Simulation summary

Formula; Space group; lab value; Theory; Remark; Formation energy per atom [eV/atom]
Li5PS4Cl2; Amm2; -; TPSS; doubtful: it includes the strain energy of another functional's geometry; -1.26
thiospinel LiTi2S4; -; -; DFT-PBEsol; -; -1.41
ScBP2; C2/m, No. 12; -; PET-MAD-S 1.6 (machine-learned potential); -; -0.65
delta-WN; P-6m2, No. 187; formation enthalpy -24.5 kJ/mol (δ, WC-type, 298 K); DFT-PBEsol; -; -0.30